Simulation summary

| Formula | Symmetry | Functional | Remark | net magnetization [μB per atom] |
|---|---|---|---|---|
| InGe | Fm-3m | r²SCAN | - | 0.0 |
| CoC4 | Pmmm | r2SCAN+rVV10 | - | 0.0 |
| MoS$_3$ | R$\bar{3}$ | rev-vdW-DF2 | - | 0.0 |
| BaCl$_2$ | R$\bar{3}$m | r2SCAN+rVV10 | - | 0.0 |
| BaNiAlSi2 | P42/mmc | r²SCAN | - | 0.0 |
| AcSbS$_3$ | P2$_1$2$_1$2$_1$ | r2SCAN+rVV10 | - | 0.0 |
| La$_2$NbO$_5$ | I4/m | r²SCAN | - | 0.0 |
| BiAlO$_3$ | Cm | r2SCAN+rVV10 | - | 0.0 |
| Mn4YC3 | Pm | r²SCAN | the magnetic order is undecided | 0.1 |
| NaMgIrH$_6$ | F$\bar{4}$3m | r²SCAN | - | 0.0 |
| Fe2Ni2Ir | P63/mmc | r²SCAN | - | 1.6 |
| cubic CoSe$_2$ | - | r²SCAN | - | 0.3 |